crystal  system  theory  remark  shortest O–Al bond length [Å]  maximum O–Al bond length [Å]  H···acceptor distance of the hydrogen bond accepted from O [Å]
a-Al2O3 (7.2 OH/nm²)  surface O atom (bonded to 3 Al; accepting an H bond from O; 2.9 Å below the adsorbate-free surface's top heavy atom) beside intact adsorbed SiF2, adsorbed at an areal density of 0.90/nm²  r2SCAN+rVV10  one small patch, and a learned potential made the glass; the surface is metastable, as it has a lower form; a bond of the surface opens  1.77  1.92  1.65